B3LYP-D4/C-PCM with no outer waters run on [SbCl2(OH)(H2O)] dissolved in water, singlet, see-saw structure finished: highest ν_harm = 3814 cm-1
DFT-HSE06 run on missing O atom with 2 H atoms added, near the boundary of amorphous Al2O3 on amorphous InGaZn4O7, z = 1.9 Å into amorphous Al2O3, with z = 0 at interface 1 (remark: one site in one model; a lower structure may be missing; not checked against measurements) finished: E_B (bound if positive) relative to 2 separate interstitial H atoms at 4.5 Å in a-Al2O3, for E_F = E_CBM(a-InGaZn4O7) = -1.45 eV
rev-vdW-DF2 on r²SCAN+rVV10 geometries run on amorphous SiOCN network in which 11% of the atoms are hydrogen (simulation cell Si40O40N18C10H14), reaction Si-N + H2 → Si-H + H-N of one molecule with one Si-N bond, for the bond with the lowest-energy transition state found (remark: barely checked against measurements; the glass is a bond-switching model; probably about 0.2 eV too low, to judge by coupled cluster on molecules) finished: reaction barrier measured from the molecule's most stable state beside the bond = 1.90 eV
ωB97M-V//ωB97X-D3(BJ) run on gas-phase dissociative electron attachment e⁻ + YMeCl2 → YCl2 + CH3⁻ (remark: not checked against measurements) finished: 0 K thermochemical threshold energy = 2.92 eV